Computed values

[HSE06-D3(BJ)//r²SCAN+rVV10] amorphous SiO2 film surface with an areal OH density of 4.1/nm², reaction O-H* + AlEt3 → O-AlEt2* + C2H6 (AlEt3 = triethylaluminium) at a full inhibitor layer of (dimethylamino)trimethylsilane (bound by SiMe3(NMe2) + H* → SiC3H9* + C2H7N; 2.8 per nm²), less one molecule per cell,, surface cell area 1.45 nm² (remark: not checked against measurements; one patch of a glass that a learned potential made; the slab has a lower form): E_TS − E(separated reactants) = -0.38 eV, activation energy E_a referenced to the adsorbed state = 0.69 eV, shift of the transition-state energy by the inhibitor, inhibited less uninhibited surface, each at its best site = 0.63 eV, reaction energy from the separated reactants to the adsorbed products = -2.83 eV, reaction energy from the separated reactants to the separated products = -2.49 eV
[rev-vdW-DF2//r²SCAN+rVV10] bare W(110) surface, reaction nPrCOOH → C4H7O* + O* + H* (in which further bonds part too; nPrCOOH = butanoic acid), surface cell area 1.13 nm² (remark: r2SCAN+rVV10 missed its lab check on barriers): E_TS − E(separated reactants) = -1.33 eV
[rev-vdW-DF2 on r²SCAN+rVV10 geometries] amorphous organosilicate dielectric (SiCOH) averaging 0.67 methyl groups per silicon atom (simulated as Si27C18O45H54), reaction Si-CH3 + HCl → Si-Cl + CH4 of one molecule with one Si-CH3 bond, a single 1.85 Å bond, picked for its low product energy, between the attacked Si (bound to 3 O, 1 C) and the leaving C (bound to 3 H, 1 Si, angles to the bond 111°, 111°, 111°) (remark: barely checked against measurements; the glass is a bond-switching model; probably about 0.2 eV too low, to judge by coupled cluster on molecules): energy of the transition state with respect to the separated reactants (free molecule and glass) = 1.67 eV, E_TS − E(lowest state of the molecule beside the bond) = 1.89 eV
[optB88-vdW//r²SCAN+rVV10] amorphous HfO2 film surface with an areal OH density of 6.7/nm², reaction [C4H9S]* + Hf(MeCp)2Me2 → Me* + [C4H9S]Hf(MeCp)2Me (Hf(MeCp)2Me2 = dimethylbis(methylcyclopentadienyl)hafnium) at a full inhibitor layer of butanethiol (bound by BuSH + OH* → C4H9S* + H2O; 3.3 per nm²), less one molecule per cell,, surface cell area 1.19 nm² (remark: not checked against measurements; one patch of a glass that a learned potential made): E_TS − E(separated reactants) = 0.23 eV, activation energy E_a referenced to the adsorbed state = 1.40 eV, reaction energy from the separated reactants to the adsorbed products = 0.19 eV, reaction energy from the separated reactants to the separated products = 1.61 eV
[HSE06-D3(BJ)//r²SCAN+rVV10] a-Si3N4 with an areal density of 4.3 per nm² for NH2 and 4.3 per nm² for NH, reaction [C5H7O2]* + RuCp2 → C5H5* + [C5H7O2]Ru(C5H5) (RuCp2 = bis(cyclopentadienyl)ruthenium) at a full inhibitor layer of acetylacetone (enol) (bound by Hacac + NH2* → C5H7O2* + NH3; 3.4 per nm²), less one molecule per cell,, surface cell area 1.16 nm² (remark: not checked against measurements; from a constrained structure, not a true saddle; its edge-sharing tetrahedra may be unusually reactive; one patch of a glass that a learned potential made; the slab has a lower form): E_TS − E(separated reactants) = 5.24 eV, activation energy E_a referenced to the adsorbed state = 5.98 eV
[r²SCAN+rVV10] wurtzite CoO(0001) with 5.7 bridging OH per nm² (a model of native cobalt oxide), reaction [C6H6N]* + Ru(EtCp)2 → EtCp* + [C6H6N]Ru(EtCp) (Ru(EtCp)2 = bis(ethylcyclopentadienyl)ruthenium) at a full inhibitor layer of aniline (bound by aniline + OH* → C6H6N* + H2O; 3.6 per nm²), less one molecule per cell,, surface cell area 1.40 nm² (remark: not checked against measurements; from a constrained structure, not a true saddle): E_TS − E(separated reactants) = 2.14 eV, activation energy E_a referenced to the adsorbed state = 3.23 eV
[HSE06-D3(BJ)//r²SCAN+rVV10] amorphous Al2O3 with 7.2 OH per nm², reaction O-H* + Ru(tmm)(CO)3 → O-Ru(CO)3(tmm·H)* (Ru(tmm)(CO)3 = tricarbonyl(trimethylenemethane)ruthenium) at a full inhibitor layer of butylphosphonic acid (bound by BuPO3H2 + OH* → PC4H10O3* + H2O; 5.4 per nm²), 1.11 nm² cell (remark: not checked against measurements; a structure isn't fully relaxed; from a constrained structure, not a true saddle; one patch of a glass that a learned potential made; the reference layer relaxed to a lower form; the slab has a lower form): E_TS − E(separated reactants) = 13.46 eV, activation energy E_a referenced to the adsorbed state = 14.00 eV, shift of the transition-state energy by the inhibitor, inhibited less uninhibited surface, each at its best site = 12.81 eV
[r²SCAN+rVV10] clean (100) surface of TiN, reaction [C5H9O2]* + Ru(tmm)(CO)3 → [C5H9O2]Ru(tmm)(CO)2* + CO (Ru(tmm)(CO)3 = tricarbonyl(trimethylenemethane)ruthenium) at a full inhibitor layer of pivalic acid (bound by tBuCOOH → C5H9O2* + ½ H2; 3.9 per nm²), less one molecule per cell,, surface cell area 1.78 nm² (remark: not checked against measurements; from a constrained structure, not a true saddle): E_TS − E(separated reactants) = 5.20 eV, activation energy E_a referenced to the adsorbed state = 5.66 eV
[rev-vdW-DF2//r²SCAN+rVV10] bare Mo(110) surface, reaction Hf(NMe2)4 → Hf(NMe2)3* + NMe2* (Hf(NMe2)4 = tetrakis(dimethylamido)hafnium) at a full inhibitor layer of butylphosphonic acid (bound by BuPO3H2 → PC4H10O3* + ½ H2; 5.9 per nm²), surface cell area 1.54 nm² (remark: not checked against measurements; a structure isn't fully relaxed; a surface atom is drawn up, over an unknown barrier; an inhibitor lifts off the surface, over an unknown barrier; includes a rearrangement of the surface; its electronic state is in doubt; the inhibitors move aside, over an unknown barrier; the top may be a constrained point on the way into the layer): E_TS − E(separated reactants) = 6.03 eV, shift of the transition-state energy by the inhibitor, inhibited less uninhibited surface, each at its best site = 8.77 eV
[r²SCAN+rVV10] hydroxylated m-ZrO2(-111) surface (4.5 bridging OH/nm²), reaction O-H* + Ru(EtCp)2 → O-Ru(EtCp)* + EtCpH (Ru(EtCp)2 = bis(ethylcyclopentadienyl)ruthenium) at a full inhibitor layer of (dimethylamino)trimethylsilane (bound by SiMe3(NMe2) + H* → SiC3H9* + C2H7N; 3.0 per nm²), less one molecule per cell,, surface cell area 1.33 nm² (remark: not checked against measurements): E_TS − E(separated reactants) = 2.13 eV, activation energy E_a referenced to the adsorbed state = 3.18 eV, shift of the transition-state energy by the inhibitor, inhibited less uninhibited surface, each at its best site = 1.34 eV, reaction energy from the separated reactants to the adsorbed products = 1.48 eV, reaction energy from the separated reactants to the separated products = 1.15 eV
[rev-vdW-DF2 on r²SCAN+rVV10 geometries] amorphous MgSiO3, reaction Mg-O + H2O → Mg-OH + H-O of one molecule with one Mg-O bond, at one 1.97 Å bond picked for a low transition state and for a low product, with the attacked Mg bonded to 4 O, and the leaving O to 1 Si and 2 Mg at angles of 91° and 141° to the bond (remark: barely checked against measurements; a learned potential made the glass; other bonds change too; probably about 0.2 eV too low, to judge by coupled cluster on molecules; the search is unsure in glasses with a metal; the attacked bond doesn't fully break; a higher saddle may lie on the way): energy of the transition state with respect to the separated reactants (free molecule and glass) = -0.45 eV, E_TS − E(lowest state of the molecule beside the bond) = 0.92 eV
[r²SCAN+rVV10] bare Ru(0001) surface, reaction HfCp(NMe2)3 → Hf(C5H5)(NMe2)2* + NMe2* (HfCp(NMe2)3 = (cyclopentadienyl)tris(dimethylamido)hafnium) at a full inhibitor layer of ethanethiol (bound by EtSH → C2H5S* + ½ H2; 6.3 per nm²), surface cell area 1.57 nm² (remark: not checked against measurements; from a constrained structure, not a true saddle): E_TS − E(separated reactants) = 5.20 eV, activation energy E_a referenced to the adsorbed state = 5.93 eV, shift of the transition-state energy by the inhibitor, inhibited less uninhibited surface, each at its best site = 7.69 eV
[optB88-vdW//r²SCAN+rVV10] bare Cu(111) surface, reaction [C4H10N]* + HfCl4 → Cl* + [C4H10N]HfCl3 at a full inhibitor layer of butylamine (bound by BuNH2 → C4H10N* + ½ H2; 6.1 per nm²), less one molecule per cell,, surface cell area 1.48 nm² (remark: not checked against measurements; the top may be a constrained point on the way into the layer): E_TS − E(separated reactants) = 0.42 eV
[HSE06-D3(BJ)//r²SCAN+rVV10] amorphous Si2N2O surface model with NH2, OH and NH groups at respective areal densities of 1.7, 3.4 and 3.4 nm⁻², reaction Ru(tmm)(CO)3 → Ru(tmm)(CO)2* + CO (Ru(tmm)(CO)3 = tricarbonyl(trimethylenemethane)ruthenium) at a full inhibitor layer of (dimethylamino)trimethylsilane (bound by SiMe3(NMe2) + H* → SiC3H9* + C2H7N; 2.5 per nm²), surface cell area 1.18 nm² (remark: not checked against measurements; a spectator ligand has slipped on or left its metal; from a constrained structure, not a true saddle; its edge-sharing tetrahedra may be unusually reactive; one patch of a glass that a learned potential made; the slab has a lower form): E_TS − E(separated reactants) = 2.30 eV, activation energy E_a referenced to the adsorbed state = 2.77 eV, shift of the transition-state energy by the inhibitor, inhibited less uninhibited surface, each at its best site = 1.35 eV
[rev-vdW-DF2 on r²SCAN+rVV10 geometries] a-SiBCN (8 at.% H, Si28B24N54C8H10 supercell), reaction Si-N + NH3 → Si-NH2 + H-N of one molecule with one Si-N bond, mean value for 3 representative bonds (remark: barely checked against measurements; the glass is a bond-switching model; this glass's gap and easiest reactions may be those of defects; probably about 0.2 eV too low, to judge by coupled cluster on molecules; many such bonds gave no path; at some sites the attacked bond doesn't fully break): energy of the transition state with respect to the separated reactants (free molecule and glass) = 3.40 eV, E_TS − E(lowest state of the molecule beside the bond) = 2.55 eV
[r²SCAN+rVV10] amorphous SiO2 with one OH group to six Si (modelled as Si36O75H6), reaction Si-O + HCl → Si-Cl + H-O of one molecule with one Si-O bond, at one 1.61 Å bond picked for a low product, with the attacked Si bonded to 4 O, and the leaving O to 2 Si at an angle of 141° to the bond (remark: barely checked against measurements; the glass is a bond-switching model; probably about 0.2 eV too low, to judge by coupled cluster on molecules): energy of the transition state with respect to the separated reactants (free molecule and glass) = 1.07 eV, E_TS − E(lowest state of the molecule beside the bond) = 1.30 eV
[PBE0-D3(BJ) on r²SCAN+rVV10 geometries] FSG (SiOF) with 7 at.% F (modeled as Si36F8O68), reaction Si-F + HBr → Si-Br + HF of one molecule with one Si-F bond, at one 1.58 Å Si–F bond selected for a low transition-state energy, attacked Si coordinated by 1 F and 3 O, leaving F by 1 Si (remark: barely checked against measurements; the glass is a bond-switching model; probably about 0.2 eV too low, to judge by coupled cluster on molecules): energy of the transition state with respect to the separated reactants (free molecule and glass) = 1.43 eV, E_TS − E(lowest state of the molecule beside the bond) = 1.89 eV
[r²SCAN+rVV10] bare Co(0001) surface, reaction C4H9S* + H2O → BuSH + OH* at a full inhibitor layer of butanethiol (bound by BuSH → C4H9S* + ½ H2; 6.1 per nm²), surface cell area 1.47 nm² (remark: this method missed its lab check on layers' densities and losses; a higher saddle may lie on the way): E_TS − E(separated reactants) = 1.11 eV, max ΔE‡ from a minimum on the path = 0.94 eV
[r²SCAN+rVV10] bare Pt(111) surface, reaction HfCp2Me2 → Hf(C5H5)2Me* + Me* (HfCp2Me2 = bis(cyclopentadienyl)dimethylhafnium), surface cell area 1.07 nm² (remark: this method missed its lab check on barriers; a lower path may exist; its electronic state is in doubt): E_TS − E(separated reactants) = -1.96 eV
[rev-vdW-DF2//r²SCAN+rVV10] amorphous WO3 with 4.1 OH per nm² (a model of tungsten's native oxide), reaction [C2H3O2]* + Hf(NMe2)4 → NMe2* + [C2H3O2]Hf(NMe2)3 (Hf(NMe2)4 = tetrakis(dimethylamido)hafnium) at a full inhibitor layer of acetic acid (bound by AcOH + OH* → C2H3O2* + H2O; 3.4 per nm²), 1.46 nm² cell (remark: not checked against measurements; from a constrained structure, not a true saddle; may be too low, as electrons probably enter the slab's coarsely sampled conduction band; one patch of a glass that a learned potential made): E_TS − E(separated reactants) = 0.48 eV, activation energy E_a referenced to the adsorbed state = 1.86 eV
[r²SCAN on r²SCAN+rVV10 geometries] hydrogenated amorphous silicon carbonitride (SiCN:H) with 39% H (modelled as Si36N22C28H54), reaction Si-N + CH3OH → Si-OCH3 + H-N of one molecule with one Si-N bond, at one 1.72 Å bond picked as typical, with the attacked Si bonded to 2 N and 2 C, and the leaving N to 3 Si at angles of 113° and 121° to the bond (remark: barely checked against measurements; the glass is a bond-switching model; probably about 0.2 eV too low, to judge by coupled cluster on molecules; the attacked bond doesn't fully break): energy of the transition state with respect to the separated reactants (free molecule and glass) = 1.97 eV, E_TS − E(lowest state of the molecule beside the bond) = 2.25 eV
[rev-vdW-DF2//r²SCAN+rVV10] amorphous Ta2O5 with 4.7 OH per nm², reaction [C4H9O3P]H* + MoO2Cl2 → [C4H9O3P]MoO2Cl* + HCl at a full inhibitor layer of butylphosphonic acid (bound by BuPO3H2 + OH* → PC4H10O3* + H2O; 4.7 per nm²), 1.27 nm² cell (remark: not checked against measurements; one patch of a glass that a learned potential made; the slab has a lower form): E_TS − E(separated reactants) = 0.86 eV, activation energy E_a referenced to the adsorbed state = 1.26 eV, reaction energy from the separated reactants to the adsorbed products = 0.80 eV, reaction energy from the separated reactants to the separated products = 0.43 eV
[rev-vdW-DF2 on r²SCAN+rVV10 geometries] BPSG with an atomic ratio B:P:Si = 3:2:14 (modeled as Si28B6P4O75), reaction B-O + NH3 → B-NH2 + H-O of one molecule with one B-O bond, attack on B in one BO3 unit, breaking a representative 1.37 Å bond to the O that bridges 1 B and 1 Si at 138° (remark: barely checked against measurements; the glass is a bond-switching model; probably about 0.2 eV too low, to judge by coupled cluster on molecules): energy of the transition state with respect to the separated reactants (free molecule and glass) = 0.95 eV, E_TS − E(lowest state of the molecule beside the bond) = 1.60 eV
[HSE06-D3(BJ)//r²SCAN+rVV10] Cu2O(100) with a bridging OH density of 5.6 nm⁻², as a model of the native oxide on Cu, reaction Mo(C6H6)2 → C12H11Mo* + H* (by C-H scission), surface cell area 1.43 nm² (remark: r2SCAN+rVV10 missed its lab check on barriers; a lower path may exist; a structure isn't fully relaxed): E_TS − E(separated reactants) = 0.98 eV
[r²SCAN on r²SCAN+rVV10 geometries] Si32C16O48H32 model of organosilicate glass (SiCOH) in which one bridge in four is CH2, reaction Si-C + H2 → Si-H + H-C of one molecule with one Si-C bond, one typical bond, r = 1.88 Å, θ(Si–C–X) = 107°/108°/118°, nearest neighbors of attacked Si: 2 O and 2 C, of leaving C: 2 H and 2 Si (remark: barely checked against measurements; the glass is a bond-switching model; other bonds change too; probably about 0.2 eV too low, to judge by coupled cluster on molecules): energy of the transition state with respect to the separated reactants (free molecule and glass) = 3.01 eV, E_TS − E(lowest state of the molecule beside the bond) = 3.03 eV